Calculated properties

[HISS] PbS2SeSn2(0 0 1) surface in Cmc21, no. 36, thickness t = 8.8 Å: computed band gap = 1.55 eV
[rev-vdW-DF2] Mo2NbTa(0 1 0) surface in Cmm2, no. 35, thickness t = 4.6 Å (remark: doubtful: it includes the strain energy of another functional's geometry): surface energy = 2.80 J/m2
[PBEsol] Au2BaCa(1 1 0) surface in Fm-3m, no. 225, thickness t = 5.3 Å (remark: doubtful): work function = 2.24 eV
[BEEF-vdW] C3GaNb2Ti2 in P63/mmc, no. 194, zirconium at the titanium position, 25% Zr doping: density of states within about 0.4 eV of the Fermi level = 0.455 states/eV per atom
[HSE06] BiNSr2Zn in P21/m, no. 11: lattice constant a = 7.216 Å, lattice constant b = 4.249 Å, lattice constant c = 8.943 Å, density = 5.927 g/cm³, mean distance to the nearest neighbour = 2.336 Å, β of the conventional cell = 108.7 °
[PET-OMat-S (machine-learned potential)] Bi3Co2MnS6 in C2/m, no. 12: bulk modulus = 79 GPa
[HSE06] AgBa3Sr3Zn2 in P31m, no. 157: density of states within about 0.4 eV of the Fermi level = 1.067 states/eV per atom
[r²SCAN] Nb2Rh3Ta in P4/mmm, no. 123, hafnium at the tantalum position, 1 of 4 replaced: lattice constant a = 2.871 Å, lattice constant c = 11.45 Å, mean distance from the doped site to its 12 nearest neighbours = 2.812 Å, change in volume per atom = 0.749 %
[r²SCAN] N3Ta2W in P3, no. 143, antimony at the tungsten position, 1 of 6 replaced (remark: doubtful): substitution energy = 3.29 eV
[r²SCAN+SOC] BiCHf2(11-20) surface in P63/mmc, no. 194, thickness t = 3.4 Å: density of states within about 0.2 eV of the Fermi level = 0.340 states/eV per atom
[HSE06] Br6Cs2HgPt(1 0 0) surface in I4/mmm, no. 139, thickness t = 7.8 Å: electron affinity = 3.77 eV
[HSE06] AgAlSiTe4 in I-4, no. 82: lattice constant a = 6.162 Å, lattice constant c = 11.43 Å, density = 5.156 g/cm³, mean distance to the nearest neighbour = 2.584 Å, mean distance from Te to its 3 nearest neighbours = 2.659 Å